DFT results

Task: estimate the LDA result for Ce2ZrO6 (P-3m1).
Answer: heat of formation -3.82 eV atom⁻¹